Calculated properties

| crystal | symmetry | functional | hole density of states mass [m_e] | effective density of valence states at 300 K [per cm³] | distance to the next valence band of its spin [eV] |
|---|---|---|---|---|---|
| CrSn₂F₆ | #2 | r²SCAN+U+rVV10 | 14 | 1.3e+21 | 0.64 |